| crystal | symmetry | case | theory | remark | result | experimental value |
|---|---|---|---|---|---|---|
| Cs2Li2BrCl3 | P-4m2 | - | PET-OMat-S (machine-learned potential) | - | highest zone-centre vibration of the computed cell 366.2 cm⁻¹ | - |
| W2As2IBr | Pm | - | DFT (r2SCAN) | doubtful: it includes the strain energy of another functional's geometry | energy of mixing from WAsI and WAsBr in the Pm structure 17.73 meV/atom | - |
| NbV3O8 | C2/m | W substituting for Nb, 1 in 4 | WC | - | density of states within about 0.4 eV of the Fermi level 0.494 states/eV per atom; spin polarisation near the Fermi level 83.89 %; net spin moment of the cell 16.91 μB; largest spin moment on one atom 1.347 μB | - |
| GaIn5Te2Se4 | P3m1 | neutral Ga on the Te site (site 2 of 2), 36-atom cell | PBE+D3(BJ) | - | mean outward shift of the defect site's first shell of neighbours -0.396 Å; largest shift of a host atom 0.598 Å | - |
| MoWO6 | Pm | substitutional Nb impurity at the W site, 1 in 4 | LDA+U | doubtful | net spin moment of the cell 0.320 μB; largest spin moment on one atom 0.032 μB | - |
| Al2CoRu | P4/mmm | - | DFT (PBEsol) | - | formation energy -0.60 eV per atom | - |
| (100) Ag3In surface | I4/mmm | 6.3 Å film | optB88-vdW | doubtful: the k-mesh, or the interpolation on it, may be too coarse | density of states within about 0.2 eV of the Fermi level 0.267 states/eV per atom | - |
| HfCaAs2 | R-3m | under -0.5% of biaxial strain in the (0001) plane ({111} on the underlying cubic axes) | DFT (PBE) | - | density of states within about 0.4 eV of the Fermi level 0.166 states/eV per atom | - |
| Al9NiFeBa | P-6m2 | neutral Fe on the Al site (next to 8 Al and 2 Fe), 24-atom cell | DFT (PBEsol) | - | density of states within about 0.4 eV of the Fermi level 0.396 states/eV per atom; spin polarisation near the Fermi level -18.38 %; net spin moment of the cell 3.299 μB; largest spin moment on one atom 2.456 μB | - |
| (001) Al surface | - | 6.1 Å film | RPBE | - | work function 4.27 eV | work function = 4.41 eV (fcc, (001) face) |
| HfSSe | - | two-dimensional crystal | hybrid DFT (HSE06) | doubtful | electron affinity 4.74 eV | - |
| (110) Ti2CN surface | P4/mmm | 4.3 Å film | DFT (PBEsol) | - | density of states within about 0.2 eV of the Fermi level 0.372 states/eV per atom | - |
| Ti3MoCo8 | P-4m2 | - | DFT (PBEsol) | - | lattice constant a 4.639 Å; lattice constant c 6.564 Å; density 8.359 g/cm³; mean distance to the nearest neighbour 2.439 Å; mean distance from Mo to its 16 nearest neighbours 2.743 Å | - |
| Ga2NP | R3m | (11-20) surface, 3.5 Å film | PBE+D4 | - | electron affinity 3.29 eV | - |
| (010) NbTaAsP surface | Imm2 | 5.1 Å film | DFT (PBEsol) | doubtful: the cell's symmetry or starting geometry may have kept it from a lower structure | density of states within about 0.2 eV of the Fermi level 0.906 states/eV per atom | - |
| TiSi | - | (100) surface slab, about 11 Å thick, with Hf for the outermost Ti | DFT (r2SCAN) | - | calculated band gap 0.00 eV | - |